Computed values

We ran r2SCAN on β-BiFeO3 (Pnma) (at 2 GPa) (remark: not the ground state) and found that its largest single-site spin moment (m_max) is 4.140 Bohr magnetons. When BiFeO3 (R3c) at ambient pressure is measured, the ordered moment is 3.75 μB (for Fe).
We ran HSE06 on SnReS2Se2 (C2/m) (remark: doubtful: differences from other cells or methods may come from unequal k-meshes, smearings or other settings) and found that its largest single-site spin moment (m_max) is 2.014 Bohr magnetons.